A Si dangling bond (backed by two Si and one Ge, a model of the Pb1 centre) near the interface of SiO2 on fully strained Si0.5Ge0.5(001) (a∥ = a_Si) (1.0 Å into the Si0.5Ge0.5 from interface 1, total charge -1, reaction: Si-H + H in a bond of the channel → bare Si + H2) was studied in HSE06 (remark: one path at one site in one model; the bonds that change differ from those named; this method missed its lab check), where its energy of the initial state relative to the neutral dangling bond alone, H2 in the gas and an electron at the conduction edge of Si0.5Ge0.5 equals -0.19 eV and its energy of the transition state relative to the neutral dangling bond alone, H2 in the gas and an electron at the conduction edge of Si0.5Ge0.5 equals 1.05 eV.